Calculated properties

| Compound | Space group | Theory | Share of the lattice thermal conductivity that is tunnelling between modes at 300 K by the Boltzmann equation in r2SCAN [%] | Ratio of the best direction's lattice thermal conductivity to the worst's at 300 K by the Boltzmann equation in r2SCAN | Lattice thermal conductivity in its worst direction at 300 K by the Boltzmann equation in r2SCAN [W/(m K)] | Mean width of the phonons, as a share of their frequency, at 300 K by the Boltzmann equation in r2SCAN [%] | Mean lattice thermal conductivity in r2SCAN at 300 K [W/(m K)] |
|---|---|---|---|---|---|---|---|
| MgCd2O3 | Cmc21 | Boltzmann equation in r2SCAN | 1.76 | 1.66 | 6.68 | 1.30 | 8.68 |